Calculated properties

formula & symmetry & theory & remark & result \\
\hline
interface of In$_{0.5}$Ga$_{0.5}$As with In$_{0.875}$Ga$_{0.125}$P grown on InP(001) & - & HSE06+SOC & - & CBM of In$_{0.875}$Ga$_{0.125}$P relative to In$_{0.5}$Ga$_{0.5}$As 0.304 eV; VBM of In$_{0.5}$Ga$_{0.5}$As relative to In$_{0.875}$Ga$_{0.125}$P 0.390 eV; calculated bandgap of In$_{0.5}$Ga$_{0.5}$As 0.652 eV; calculated bandgap of In$_{0.875}$Ga$_{0.125}$P 1.35 eV \\
cubic Al(100) on a tetragonal AgLaOS(001) substrate, coincidence cell 2 & - & r2SCAN+rVV10 with HSE06 band edges & this method failed a lab check: a barrier's change between two metals on one substrate & n-type barrier height 1.43 eV; p-type barrier height 0.966 eV \\
hexagonal YB$_2$(11$\bar{2}$0)/cubic ZnAl$_2$O$_4$(110) interface & - & r2SCAN+rVV10 & this method failed a lab check: work of separation & separation work 2.89 J m-2 \\
tetragonal LiOH(001)/cubic GaAs(100) & - & r2SCAN+rVV10 with HSE06 band edges & - & VBM of LiOH relative to GaAs -3.78 eV; CBM of LiOH relative to GaAs 1.10 eV \\
Al0.25Ga0.75Sb/GaAs0.125Sb0.875 on GaSb(001) & - & HSE06+SOC & - & CBM of GaAs$_{0.125}$Sb$_{0.875}$ relative to Al$_{0.25}$Ga$_{0.75}$Sb -0.341 eV; VBM of Al$_{0.25}$Ga$_{0.75}$Sb relative to GaAs$_{0.125}$Sb$_{0.875}$ -0.101 eV; calculated bandgap of Al$_{0.25}$Ga$_{0.75}$Sb 0.880 eV; calculated bandgap of GaAs$_{0.125}$Sb$_{0.875}$ 0.438 eV \\
1L-In2Se3-tet/1L-PtO$_2$ & - & r2SCAN+rVV10 with HSE06 band edges & - & CBM of In$_2$Se$_3$-tet relative to PtO$_2$ 0.637 eV \\
1L-HfNBr/1L-MoSe$_2$ & - & HSE06 with r2SCAN's spin-orbit shift & - & calculated bandgap of MoSe$_2$ 1.79 eV; calculated bandgap of HfNBr 2.97 eV \\
orthorhombic Li$_2$AlF$_5$ & Cmcm & evGW0 from r2SCAN & - & E$_g$^dir (evGW₀) 13.79 eV \\
tetragonal MgGeAs$_2$(001)/monoclinic Ga$_2$O$_3$(100) & - & r2SCAN+rVV10 with HSE06 band edges & - & VBM of MgGeAs$_2$ relative to Ga$_2$O$_3$ 2.96 eV; CBM of MgGeAs$_2$ relative to Ga$_2$O$_3$ 0.310 eV \\
interface of Ge with Al$_{0.75}$Ga$_{0.25}$As grown on Ge(110) & - & HSE06+SOC & this method failed a lab check: barrier for electrons & CBM of Al$_{0.75}$Ga$_{0.25}$As relative to Ge 0.145 eV \\
cubic TbHg(111)/orthorhombic OsAs$_2$(010) interface & - & r2SCAN+rVV10 & this method failed a lab check: work of separation & separation work 3.05 J m-2 \\
rhombohedral Ba$_2$NF(10$\bar{1}$4)/cubic ZnSe(100) interface & - & r2SCAN+rVV10 & - & separation work 1.10 J m-2; smallest cross-interface atomic separation 1.87 Å; dipole-induced potential shift at the interface -1.73 eV \\
In0.125Ga0.875As/Al0.4375Ga0.5625As on AlAs0.9375P0.0625(001) & - & HSE06+SOC & - & CBM of Al$_{0.4375}$Ga$_{0.5625}$As relative to In$_{0.125}$Ga$_{0.875}$As 0.516 eV; VBM of In$_{0.125}$Ga$_{0.875}$As relative to Al$_{0.4375}$Ga$_{0.5625}$As 0.310 eV; calculated bandgap of In$_{0.125}$Ga$_{0.875}$As 1.09 eV; calculated bandgap of Al$_{0.4375}$Ga$_{0.5625}$As 1.91 eV \\
Fm-3m Al(110) on Immm Sr2PdO3(001) & - & r2SCAN+rVV10 & - & smallest cross-interface atomic separation 1.80 Å; dipole-induced potential shift at the interface 2.05 eV \\
GaAs(110) covered by HfB$_2$ & - & r2SCAN with HSE06 band edges & this method failed a lab check: a barrier's change between two contacts on one III–V crystal; this method failed a lab check: a barrier's change between two nitrides or other such compounds on Si or Ge & n-type barrier height 0.407 eV; p-type barrier height 0.819 eV \\
BiOCl monolayer contacted by TaN(110) & - & r2SCAN+rVV10 & the sheet didn't stay whole & work of separation without relaxation 2.55 J m-2; vertical distance between the monolayer and the surface 2.33 Å; WF of the contact 4.32 eV; E$_{vac}$(with sheet) − E$_{vac}$(without sheet) 0.146 eV \\
hexagonal Ta$_2$GaC(0001)/cubic Xe(100) interface, coincidence cell 3 & - & r2SCAN+rVV10 & - & smallest cross-interface atomic separation 4.05 Å; dipole-induced potential shift at the interface 0.483 eV \\
tetragonal TmOI(001)/cubic Si(100) interface & - & r2SCAN+rVV10 & - & separation work 0.331 J m-2; smallest cross-interface atomic separation 3.72 Å; dipole-induced potential shift at the interface -0.484 eV \\
Fm-3m HfO2(110) on Pa-3 ZnSe2(110) & - & r2SCAN+rVV10 with HSE06 band edges & - & VBM of HfO$_2$ relative to ZnSe$_2$ -2.86 eV; CBM of HfO$_2$ relative to ZnSe$_2$ 0.919 eV \\
Ccce AuSn4(110) on I41/a ZrGeO4(112) & - & r2SCAN+rVV10 & - & smallest cross-interface atomic separation 2.13 Å; dipole-induced potential shift at the interface -1.23 eV \\
tetragonal TiAlN$_2$(110) [rock salt (100)]/hexagonal BeO(10$\bar{1}$0) interface & - & r2SCAN+rVV10 & this method failed a lab check: work of separation & separation work 1.19 J m-2 \\
orthorhombic RuSb$_2$(110)/hexagonal MoTe$_2$(0001) interface & - & r2SCAN+rVV10 & - & separation work 0.290 J m-2; smallest cross-interface atomic separation 3.41 Å; dipole-induced potential shift at the interface 0.0682 eV \\
interface of In$_{0.25}$Ga$_{0.75}$N with Al$_{0.375}$Ga$_{0.625}$N grown on ZnO(10$\bar{1}$0) & - & HSE06+SOC & this method failed a lab check: barrier for holes & VBM of In$_{0.25}$Ga$_{0.75}$N relative to Al$_{0.375}$Ga$_{0.625}$N 0.324 eV \\
tetragonal TaO$_2$(110)/tetragonal GeO$_2$(100) interface & - & r2SCAN+rVV10 & - & smallest cross-interface atomic separation 1.85 Å; dipole-induced potential shift at the interface -1.05 eV \\